Calculated properties

SOGGA predicts that Pb₂LaBiO₆ (space group C2/m) has a lowest optical phonon at the zone centre (negative if imaginary) of -34.68 cm⁻¹.

PET-MAD-S 1.6 (machine-learned potential) predicts that Bi₃Te₂S₂ (space group C2/m) (remark: doubtful: it relaxed to a cell whose proportions differ from the given one's by over 8%) has a lowest optical phonon at the zone centre (negative if imaginary) of 36.34 cm⁻¹.

DFT (PBEsol) gives Cr₄Ga (space group I4/m) a lowest optical phonon at the zone centre (negative if imaginary) of 211.6 cm⁻¹.

PET-OMat-S (machine-learned potential) gives BaAu₂BiSb (space group P2₁/m) a lowest optical phonon at the zone centre (negative if imaginary) of 25.12 cm⁻¹.

MACE-MPA-0 (machine-learned potential) predicts that Ni₂Au₃CuSn₆ (space group P-31m) has a lowest optical phonon at the zone centre (negative if imaginary) of 48.77 cm⁻¹.

PET-OMAD-S (machine-learned potential) predicts that a 2D sheet of SnS₂ (in-plane strain: -1.2%, biaxial) has a lowest optical phonon at the zone centre (negative if imaginary) of 192.9 cm⁻¹.

DFT (PBEsol) gives Ca₂PH (space group P4/nmm) a lowest optical phonon at the zone centre (negative if imaginary) of 109.2 cm⁻¹, a mean electronic relative permittivity of 8.421 and a long-wavelength refractive index (mean over directions) of 2.902.

MACE-MPA-0 (machine-learned potential) gives Y₃CuO₆ (space group P-1) a lowest optical phonon at the zone centre (negative if imaginary) of 82.85 cm⁻¹.

PET-OMat-S (machine-learned potential) gives MoWO₅ (space group Amm2) a lowest optical phonon at the zone centre (negative if imaginary) of 80.13 cm⁻¹.

r2SCAN+D3(BJ) gives C₄H₆I₂N₂Zn (space group Cmcm) a lowest optical phonon at the zone centre (negative if imaginary) of -157.3 cm⁻¹.

DFT (PBEsol) gives TiCrIrZn (space group F-43m) a lowest optical phonon at the zone centre (negative if imaginary) of 181.4 cm⁻¹.

PBEsol+D3(BJ) gives CuAu-ordered Ga2PAs (space group P-4m2) a lowest optical phonon at the zone centre (negative if imaginary) of 79.02 cm⁻¹.

MACE-MPA-0 (machine-learned potential) predicts that MnPt₄Cd₃ (space group Pmmm) has a lowest optical phonon at the zone centre (negative if imaginary) of 58.75 cm⁻¹.

HSE06 hybrid DFT gives Fr₃RbAu₄ (space group Pmmm) a lowest optical phonon at the zone centre (negative if imaginary) of 18.71 cm⁻¹.

BEEF-vdW gives KHCl₂ (space group P2₁/m) a lowest optical phonon at the zone centre (negative if imaginary) of 31.49 cm⁻¹.

PET-OMat-S (machine-learned potential) predicts that CaN6 (space group P21/m) has a lowest optical phonon at the zone centre (negative if imaginary) of 61.63 cm⁻¹.